Computed values

DFT-r2SCAN predicts that the 180° domain wall on (100) in polar orthorhombic (Pca21) HfO₂ (tetragonal distortion pattern preserved, polar layers offset by half a unit cell, strain perpendicular to the polar axis of 0% along a and -1.5% along b) (remark: not checked against measurements; the functionals may have ended in unlike forms of the wall) has an EDW of 458.2 mJ/m².